Relaxed structures from a DFT study of a Ga vacancy near the interface of pseudomorphic Al0.25Ga0.75N on GaN(0001)

They can include metastable forms and reference structures, such as a clean host or a free molecule. Learned potentials proposed many of the starting structures, and made any amorphous part.

A periodic cell (Al40Ga279N320, charge -2, net moment 1 μB), relaxed in HSE06:
639
Lattice="12.7344 11.0283 0 -12.7344 11.0283 0 0 0 25.7721" pbc="T T T"
N -0.002 1.84 0.713
N -4.779 4.594 0.713
N -1.592 4.594 0.714
N 1.588 4.594 0.713
N 4.776 4.594 0.707
N -6.369 7.351 0.669
N -3.185 7.353 0.713
N -0.002 7.352 0.668
N 3.181 7.355 0.711
N 6.366 7.353 0.661
N -11.142 10.108 0.712
N -7.962 10.107 0.712
N -4.775 10.107 0.712
N -1.595 10.107 0.711
N 1.592 10.108 0.711
N 4.772 10.109 0.71
N 7.96 10.109 0.709
N 11.14 10.109 0.71
N -9.553 12.866 0.668
N -6.369 12.868 0.707
N -3.185 12.866 0.662
N -0.001 12.868 0.709
N 3.182 12.867 0.667
N 6.366 12.869 0.712
N 9.549 12.867 0.668
N -4.779 15.622 0.702
N -1.591 15.622 0.704
N 1.589 15.622 0.71
N 4.776 15.622 0.712
N -3.185 18.383 0.704
N -0.001 18.381 0.664
N 3.183 18.382 0.712
Ga -3.185 3.67 1.337
Ga -0.001 3.676 1.349
Ga 3.183 3.671 1.333
Ga -4.782 6.436 1.337
Ga -1.588 6.436 1.337
Ga 1.586 6.436 1.335
Ga 4.78 6.436 1.33
Ga -9.552 9.19 1.348
Ga -6.369 9.185 1.335
Ga -3.185 9.19 1.348
Ga -0.001 9.185 1.335
Ga 3.182 9.191 1.347
Ga 6.366 9.184 1.331
Ga 9.549 9.189 1.343
Ga -11.139 11.949 1.336
Ga 4.769 11.95 1.335
Ga 7.962 11.95 1.335
Ga 11.136 11.949 1.335
Ga -7.964 11.95 1.333
Ga -4.772 11.951 1.33
Ga -1.598 11.951 1.331
Ga 1.595 11.95 1.334
Ga -6.367 14.705 1.341
Ga -3.185 14.7 1.326
Ga -0.003 14.705 1.343
Ga 3.181 14.699 1.335
Ga 6.365 14.704 1.349
Ga -4.781 17.463 1.326
Ga -1.589 17.464 1.327
Ga 1.585 17.464 1.333
Ga 4.778 17.464 1.336
Ga -0.002 20.213 1.333
N -3.185 3.674 3.294
N -0.001 3.676 3.302
N 3.182 3.674 3.29
N -4.778 6.434 3.294
N -1.591 6.434 3.294
N 1.588 6.434 3.292
N 4.776 6.435 3.287
N -9.552 9.19 3.3
N -6.368 9.187 3.292
N -3.184 9.19 3.299
N -0.001 9.188 3.292
N 3.182 9.191 3.299
N 6.366 9.189 3.288
N 9.55 9.191 3.295
N -11.142 11.948 3.292
N -7.962 11.948 3.29
N -4.775 11.948 3.287
N -1.594 11.948 3.288
N 1.593 11.948 3.29
N 4.773 11.949 3.292
N 7.96 11.949 3.291
N 11.14 11.949 3.292
N -6.368 14.705 3.293
N -3.184 14.702 3.283
N 0 14.705 3.295
N 3.183 14.702 3.292
N 6.366 14.704 3.302
N -4.778 17.463 3.283
N -1.59 17.463 3.284
N 1.59 17.463 3.29
N 4.776 17.462 3.293
N -0.001 20.217 3.29
Ga -0.001 1.837 3.932
Ga -4.776 4.595 3.933
Ga -1.593 4.595 3.933
Ga 1.593 4.596 3.931
Ga 4.775 4.596 3.927
Ga -6.369 7.352 3.936
Ga -3.184 7.352 3.932
Ga 0 7.353 3.935
Ga 3.183 7.352 3.928
Ga 6.367 7.352 3.928
Ga -11.145 10.11 3.932
Ga -7.959 10.11 3.931
Ga -4.777 10.111 3.929
Ga -1.592 10.111 3.93
Ga 1.59 10.111 3.931
Ga 4.776 10.11 3.93
Ga 7.957 10.109 3.928
Ga 11.142 10.109 3.929
Ga -9.551 12.867 3.933
Ga -6.367 12.867 3.927
Ga -3.184 12.868 3.928
Ga -0.001 12.866 3.928
Ga 3.182 12.866 3.935
Ga 6.366 12.865 3.932
Ga 9.55 12.865 3.936
Ga -4.775 15.625 3.924
Ga -1.594 15.624 3.925
Ga 1.591 15.624 3.929
Ga 4.773 15.624 3.932
Ga -3.185 18.379 3.925
Ga -0.002 18.38 3.931
Ga 3.182 18.379 3.932
N 0 1.838 5.887
N -4.776 4.595 5.888
N -1.593 4.595 5.888
N 1.592 4.596 5.885
N 4.775 4.596 5.88
N -6.368 7.352 5.889
N -3.184 7.351 5.887
N -0.001 7.353 5.888
N 3.182 7.354 5.882
N 6.367 7.354 5.879
N -11.143 10.11 5.886
N -7.959 10.11 5.885
N -4.776 10.108 5.882
N -1.592 10.109 5.883
N 1.59 10.111 5.885
N 4.774 10.111 5.883
N 7.958 10.111 5.881
N 11.143 10.11 5.883
N -9.551 12.867 5.886
N -6.368 12.867 5.88
N -3.183 12.866 5.879
N 0 12.866 5.88
N 3.183 12.867 5.887
N 6.367 12.866 5.887
N 9.55 12.866 5.889
N -4.775 15.625 5.875
N -1.592 15.624 5.876
N 1.592 15.624 5.883
N 4.774 15.624 5.887
N -3.184 18.382 5.876
N 0.001 18.382 5.882
N 3.183 18.381 5.886
Ga -3.184 3.675 6.528
Ga 0.001 3.676 6.527
Ga 3.185 3.677 6.524
Ga -4.776 6.433 6.527
Ga -1.592 6.433 6.527
Ga 1.593 6.434 6.526
Ga 4.776 6.435 6.52
Ga -9.551 9.191 6.527
Ga -6.367 9.192 6.526
Ga -3.184 9.192 6.526
Ga -0.001 9.192 6.527
Ga 3.183 9.191 6.526
Ga 6.367 9.191 6.524
Ga 9.55 9.189 6.524
Ga -11.142 11.947 6.528
Ga -7.958 11.949 6.524
Ga -4.775 11.948 6.52
Ga -1.592 11.949 6.523
Ga 1.589 11.949 6.527
Ga 4.774 11.947 6.527
Ga 7.958 11.945 6.528
Ga 11.143 11.946 6.528
Ga -6.364 14.707 6.523
Ga -3.184 14.707 6.521
Ga -0.002 14.705 6.524
Ga 3.181 14.705 6.527
Ga 6.366 14.703 6.527
Ga -4.774 17.462 6.521
Ga -1.593 17.462 6.52
Ga 1.59 17.461 6.526
Ga 4.774 17.461 6.527
Ga -0.001 20.218 6.526
N -3.183 3.676 8.481
N 0.001 3.677 8.483
N 3.184 3.676 8.476
N -4.775 6.433 8.48
N -1.592 6.433 8.48
N 1.592 6.434 8.478
N 4.772 6.436 8.466
N -9.55 9.191 8.482
N -6.367 9.191 8.479
N -3.183 9.19 8.48
N -0.001 9.191 8.479
N 3.182 9.192 8.48
N 6.367 9.194 8.471
N 9.55 9.193 8.473
N -11.14 11.949 8.481
N -7.959 11.947 8.476
N -4.776 11.945 8.466
N -1.59 11.947 8.471
N 1.589 11.949 8.479
N 4.774 11.948 8.479
N 7.958 11.946 8.48
N 11.144 11.948 8.48
N -6.364 14.707 8.474
N -3.182 14.706 8.464
N 0.001 14.704 8.473
N 3.182 14.706 8.479
N 6.367 14.704 8.483
N -4.775 17.464 8.464
N -1.59 17.464 8.464
N 1.592 17.462 8.477
N 4.775 17.462 8.48
N 0 20.22 8.477
Ga 0.001 1.836 9.122
Ga -4.775 4.595 9.121
Ga -1.592 4.595 9.121
Ga 1.597 4.597 9.122
Ga 4.777 4.601 9.113
Ga -6.368 7.353 9.119
Ga -3.183 7.353 9.121
Ga 0.001 7.354 9.119
Ga 3.187 7.352 9.121
Ga 6.37 7.351 9.117
Ga -11.145 10.11 9.122
Ga -7.957 10.112 9.122
Ga -4.775 10.114 9.121
Ga -1.591 10.115 9.123
Ga 1.59 10.112 9.122
Ga 4.779 10.108 9.123
Ga 7.958 10.104 9.126
Ga 11.141 10.107 9.124
Ga -9.547 12.869 9.121
Ga -6.362 12.866 9.113
Ga -3.184 12.871 9.117
Ga -0.005 12.869 9.125
Ga 3.181 12.867 9.12
Ga 6.367 12.863 9.122
Ga 9.55 12.863 9.12
Ga -4.764 15.631 9.126
Ga -1.595 15.627 9.121
Ga 1.587 15.624 9.123
Ga 4.772 15.624 9.121
Ga -3.183 18.378 9.121
Ga -0.005 18.379 9.12
Ga 3.181 18.379 9.121
N 6.356 7.356 11.046
N -3.187 12.857 11.045
N 0.003 1.836 11.076
N -4.772 4.595 11.075
N -1.593 4.595 11.076
N 1.598 4.597 11.075
N 4.774 4.603 11.06
N -3.183 7.347 11.075
N -6.367 7.351 11.07
N 0 7.351 11.069
N 3.18 7.353 11.073
N -11.142 10.114 11.076
N -7.954 10.113 11.076
N -4.778 10.107 11.073
N -1.589 10.109 11.073
N 1.587 10.114 11.075
N 4.776 10.114 11.073
N 7.956 10.107 11.076
N 11.146 10.113 11.074
N -9.544 12.87 11.073
N -6.362 12.862 11.06
N -0.006 12.867 11.075
N 3.181 12.869 11.069
N 6.367 12.863 11.076
N 9.551 12.865 11.071
N -4.761 15.633 11.064
N -1.589 15.634 11.052
N 1.594 15.627 11.073
N 4.774 15.625 11.075
N -3.174 18.381 11.052
N 0.004 18.385 11.066
N 3.185 18.379 11.075
Ga -3.183 3.67 11.716
Ga 0.005 3.676 11.704
Ga 3.197 3.681 11.72
Ga -4.777 6.434 11.716
Ga -1.588 6.434 11.716
Ga 1.594 6.436 11.717
Ga 4.788 6.441 11.714
Ga -9.549 9.192 11.704
Ga -6.364 9.19 11.717
Ga -3.181 9.193 11.704
Ga -0.002 9.19 11.717
Ga 3.184 9.194 11.705
Ga 6.368 9.174 11.728
Ga 9.549 9.173 11.719
Ga 4.77 11.948 11.717
Ga 7.961 11.939 11.719
Ga 11.142 11.944 11.718
Ga -11.134 11.951 11.718
Ga -7.948 11.956 11.72
Ga -4.763 11.956 11.714
Ga -1.607 11.959 11.728
Ga 1.585 11.955 11.719
Ga -6.335 14.724 11.663
Ga -0.018 14.714 11.719
Ga 3.177 14.705 11.718
Ga 6.366 14.702 11.705
Ga -1.599 17.459 11.72
Ga 1.584 17.463 11.717
Ga 4.776 17.463 11.716
Ga -0.002 20.215 11.717
Ga -3.18 14.705 11.776
Ga -4.774 17.467 11.776
N -6.585 14.578 13.566
N -3.029 14.556 13.616
N -4.827 17.673 13.616
N -3.182 3.641 13.676
N 3.181 3.649 13.68
N 0.002 3.679 13.652
N -4.806 6.446 13.676
N -1.561 6.446 13.676
N 1.562 6.45 13.676
N 4.794 6.469 13.672
N 0.006 9.14 13.675
N -9.547 9.191 13.651
N -6.365 9.15 13.676
N -3.182 9.176 13.652
N 3.174 9.2 13.652
N 6.332 9.201 13.68
N 9.573 9.218 13.656
N -4.736 11.946 13.672
N -1.603 11.913 13.68
N -11.104 11.969 13.678
N -7.983 11.956 13.68
N 1.62 11.967 13.676
N 4.736 11.984 13.675
N 7.989 11.97 13.676
N 11.122 11.977 13.676
N 0.031 14.713 13.656
N 3.192 14.678 13.676
N 6.37 14.706 13.652
N -1.558 17.484 13.669
N 1.565 17.486 13.675
N 4.807 17.48 13.676
N 0.008 20.189 13.676
Ga 0.006 1.843 14.292
Ga -4.776 4.591 14.291
Ga -1.589 4.591 14.292
Ga 1.591 4.597 14.294
Ga 4.768 4.644 14.325
Ga -3.183 7.349 14.293
Al 0.003 7.347 14.28
Al -6.367 7.351 14.279
Ga 3.185 7.366 14.294
Al 6.392 7.363 14.269
Ga -11.139 10.109 14.292
Ga -7.958 10.104 14.294
Ga -4.765 10.105 14.294
Ga -1.586 10.092 14.296
Ga 1.587 10.114 14.291
Ga 4.762 10.127 14.296
Ga 7.961 10.092 14.282
Ga 11.143 10.111 14.292
Ga -6.33 12.835 14.325
Al -9.538 12.872 14.281
Al -3.164 12.885 14.269
Ga -0.017 12.88 14.282
Al 3.175 12.876 14.277
Ga 6.367 12.866 14.29
Al 9.552 12.863 14.277
Ga -1.646 15.605 14.275
Ga 1.589 15.627 14.292
Ga 4.778 15.623 14.292
Ga -3.227 18.347 14.275
Al -0.014 18.376 14.275
Ga 3.18 18.382 14.291
N -4.806 4.576 16.25
N -1.563 4.576 16.25
N -6.368 7.349 16.175
N -0.001 7.347 16.176
N 6.352 7.368 16.176
N 7.987 10.095 16.247
N -3.179 12.847 16.176
N -9.55 12.866 16.178
N -0.002 12.901 16.247
N 3.18 12.871 16.175
N 6.366 12.903 16.249
N 9.551 12.867 16.174
N -1.558 15.607 16.246
N -3.182 18.421 16.246
N 0 18.383 16.174
N 3.184 18.415 16.25
N 0.002 1.875 16.251
N 1.557 4.577 16.252
N 4.794 4.582 16.264
N -3.185 7.382 16.251
N 3.178 7.391 16.253
N -11.111 10.093 16.25
N -7.991 10.087 16.252
N -4.745 10.085 16.253
N -1.621 10.079 16.256
N 1.618 10.093 16.251
N 4.736 10.102 16.256
N 11.115 10.098 16.252
N -6.37 12.889 16.264
N 1.565 15.609 16.253
N 4.807 15.607 16.25
N -4.83 15.593 16.454
Ga -3.185 3.665 16.85
Al 0 3.676 16.848
Al -9.552 9.188 16.847
Al -3.184 9.188 16.848
Al 3.181 9.193 16.847
Ga 6.366 9.178 16.845
Al 9.547 9.179 16.836
Ga 7.964 11.945 16.845
Ga 11.136 11.949 16.849
Ga -11.133 11.951 16.85
Ga -1.605 11.954 16.845
Ga 1.591 11.956 16.846
Ga -3.227 14.717 16.792
Al -0.014 14.71 16.836
Ga 3.179 14.699 16.85
Al 6.366 14.703 16.846
Ga -4.787 17.42 16.792
Ga -1.603 17.457 16.834
Ga 1.576 17.466 16.847
Ga 4.78 17.465 16.85
Ga -0.004 20.206 16.847
Ga 3.185 3.67 16.856
Ga -4.784 6.436 16.851
Ga -1.584 6.436 16.851
Ga 1.588 6.437 16.852
Ga 4.794 6.444 16.854
Ga -6.366 9.182 16.851
Ga -0.001 9.18 16.852
Ga -7.963 11.95 16.856
Ga -4.757 11.959 16.854
Ga 4.763 11.955 16.85
Al -6.347 14.717 16.857
N -0.006 3.676 18.742
N -9.554 9.186 18.742
N -3.186 9.185 18.744
N 3.179 9.192 18.744
N 9.551 9.198 18.738
N 0.005 14.703 18.738
N 6.366 14.705 18.741
N -3.186 3.639 18.81
N 3.169 3.636 18.816
N -4.81 6.45 18.811
N -1.562 6.45 18.812
N 1.556 6.451 18.813
N 4.802 6.453 18.818
N -6.369 9.149 18.812
N 0 9.148 18.813
N 6.36 9.162 18.811
N -11.114 11.964 18.811
N -8.001 11.955 18.815
N -4.746 11.96 18.818
N -1.621 11.956 18.812
N 1.624 11.966 18.809
N 4.74 11.971 18.812
N 7.99 11.969 18.808
N 11.109 11.969 18.811
N -3.163 14.649 18.818
N -6.412 14.679 18.775
N 3.184 14.668 18.811
N -4.813 17.509 18.818
N -1.56 17.481 18.807
N 1.558 17.481 18.81
N 4.807 17.479 18.811
N -0.001 20.182 18.81
Ga -4.784 15.62 19.32
Ga -0.002 1.845 19.41
Ga -4.784 4.59 19.41
Ga -1.588 4.59 19.411
Ga 1.581 4.591 19.412
Ga 4.773 4.589 19.418
Al -6.369 7.351 19.41
Ga -3.185 7.359 19.411
Al -0.001 7.351 19.411
Ga 3.184 7.36 19.41
Al 6.372 7.354 19.404
Ga -11.14 10.103 19.409
Ga -7.969 10.101 19.411
Ga -4.77 10.106 19.41
Ga -1.599 10.105 19.409
Ga 1.596 10.107 19.409
Ga 4.767 10.107 19.408
Ga 7.964 10.103 19.403
Ga 11.132 10.104 19.405
Al -9.554 12.864 19.411
Ga -6.374 12.868 19.418
Al -3.181 12.871 19.405
Ga -0.005 12.876 19.404
Al 3.18 12.868 19.408
Ga 6.366 12.873 19.408
Al 9.548 12.865 19.408
Ga -1.595 15.615 19.395
Ga 1.58 15.619 19.405
Ga 4.78 15.619 19.41
Ga -3.194 18.385 19.395
Al -0.008 18.377 19.403
Ga 3.179 18.385 19.409
N -6.369 7.35 21.303
N -0.003 7.35 21.303
N 6.358 7.357 21.304
N -9.554 12.865 21.305
N -3.185 12.858 21.304
N 3.181 12.867 21.302
N 9.549 12.867 21.301
N -4.812 15.603 21.341
N 0 18.382 21.299
N -0.002 1.875 21.372
N -4.81 4.576 21.372
N -1.563 4.575 21.373
N 1.554 4.576 21.374
N 4.797 4.579 21.381
N -3.186 7.386 21.373
N 3.177 7.392 21.373
N -11.112 10.09 21.371
N -7.994 10.086 21.374
N -4.745 10.085 21.373
N -1.626 10.087 21.372
N 1.621 10.091 21.372
N 4.739 10.093 21.372
N 7.989 10.092 21.369
N 11.109 10.092 21.369
N -6.371 12.894 21.381
N -0.001 12.903 21.369
N 6.365 12.904 21.371
N -1.557 15.606 21.369
N 1.559 15.605 21.37
N 4.807 15.604 21.372
N -3.182 18.421 21.369
N 3.182 18.416 21.371
Ga -3.194 14.701 21.943
Ga -4.784 17.456 21.943
Ga -3.186 3.666 21.972
Al -0.003 3.675 21.974
Ga 3.181 3.667 21.973
Ga -4.785 6.436 21.972
Ga -1.586 6.436 21.972
Ga 1.583 6.437 21.971
Ga 4.78 6.439 21.969
Al -9.554 9.188 21.972
Ga -6.369 9.18 21.971
Al -3.185 9.189 21.973
Ga -0.002 9.181 21.97
Al 3.181 9.191 21.971
Ga 6.365 9.181 21.967
Al 9.549 9.188 21.967
Ga -7.969 11.949 21.973
Ga -4.768 11.949 21.969
Ga 7.964 11.95 21.968
Ga 11.133 11.95 21.969
Ga -11.137 11.95 21.971
Ga -1.602 11.952 21.967
Ga 1.595 11.953 21.968
Ga 4.765 11.952 21.969
Al -6.363 14.707 21.953
Al -0.005 14.705 21.967
Ga 3.18 14.696 21.969
Al 6.365 14.703 21.973
Ga -1.589 17.464 21.961
Ga 1.58 17.465 21.967
Ga 4.78 17.465 21.971
Ga -0.003 20.208 21.967
N -3.186 3.636 23.931
N 3.179 3.635 23.933
N -0.003 3.676 23.869
N -4.812 6.452 23.931
N -1.56 6.452 23.932
N 1.555 6.452 23.931
N 4.806 6.454 23.931
N -6.369 9.149 23.931
N -0.001 9.149 23.93
N -9.553 9.189 23.868
N -3.185 9.188 23.868
N 3.181 9.191 23.868
N 6.365 9.153 23.928
N 9.549 9.192 23.865
N -11.111 11.966 23.931
N -7.997 11.965 23.933
N -4.743 11.964 23.931
N -1.626 11.965 23.929
N 1.625 11.967 23.929
N 4.74 11.968 23.93
N 7.992 11.968 23.929
N 11.106 11.968 23.93
N -6.369 14.704 23.858
N -3.186 14.664 23.917
N 0 14.703 23.865
N 3.182 14.665 23.929
N 6.366 14.705 23.868
N -4.812 17.481 23.917
N -1.558 17.482 23.925
N 1.556 17.481 23.928
N 4.808 17.481 23.93
N -0.002 20.179 23.928
Ga -0.002 1.842 24.53
Ga -4.782 4.592 24.531
Ga -1.589 4.592 24.531
Ga 1.586 4.592 24.53
Ga 4.78 4.592 24.522
Al -6.369 7.351 24.54
Ga -3.185 7.357 24.531
Al -0.002 7.352 24.54
Ga 3.182 7.357 24.529
Al 6.368 7.351 24.53
Ga -11.141 10.106 24.529
Ga -7.965 10.106 24.53
Ga -4.773 10.107 24.529
Ga -1.598 10.107 24.528
Ga 1.594 10.107 24.529
Ga 4.77 10.107 24.527
Ga 7.962 10.106 24.526
Ga 11.136 10.106 24.527
Al -9.553 12.865 24.54
Ga -6.368 12.873 24.522
Al -3.185 12.869 24.53
Ga -0.002 12.872 24.526
Al 3.182 12.866 24.538
Ga 6.365 12.871 24.529
Al 9.549 12.866 24.539
Ga -4.78 15.621 24.515
Ga -1.593 15.62 24.518
Ga 1.585 15.621 24.527
Ga 4.777 15.62 24.53
Ga -3.188 18.383 24.518
Al -0.003 18.379 24.535
Ga 3.181 18.384 24.529
